DFT results

In2AsN in #123 was studied in rev-vdW-DF2 (remark: doubtful: the cell and its end members may not have kept one structure), where its mixing energy relative to InN and InAs in the Fm-3m structure equals 424.6 meV per atom.